Simulation summary

trigonal silver dicyanamide (AgC2N3), +3% strain along the [1-100] axis, no transverse cell relaxation / LC-ωPBE+SOC / calculated band gap: 9.59 eV
Cd5HgSe4Te2 (#156), under uniaxial strain of +3% in the [11-20] direction / M06-2X / calculated band gap: 2.89 eV
Sn4Ge3Pb2Si (#160) / PBEsol / calculated band gap: 0.00 eV
Mg2HgZnTe4 (#121) / vdW-DF2 / calculated band gap: 0.59 eV